Simulation summary

Q: What does transition-state theory on optB88-vdW//r2SCAN+rVV10 (no better than guessing on published processes) give for the initial uptake of RuO4 after the inhibitor 2,2,6,6-tetramethyl-3,5-heptanedione (enol) (100 Pa; a full layer wherever it stays) on clean Cu(111) vs. SiOCH modelled as methylated a-SiO2 with 2.8 Si-CH3/nm² and 1.4 OH/nm² (precursor pressure of 10 Pa) (remark: r2SCAN+rVV10 missed its lab check on sticking probabilities; first steps on ideal surfaces, not a film's selectivity; one patch of a glass that a learned potential made; the slab may have a lower form; this approach missed its lab check on selectivity; uptake on Cu(111) may be too high; uptake on SiOCH may be too low)?
A: The lg of the substrate-to-substrate uptake rate ratio, Cu(111) divided by SiOCH, T = 150 °C is 12.0, the lg of the substrate-to-substrate uptake rate ratio, Cu(111) divided by SiOCH, T = 250 °C is 10.5 and the lg of the substrate-to-substrate uptake rate ratio, Cu(111) divided by SiOCH, T = 350 °C is 9.5.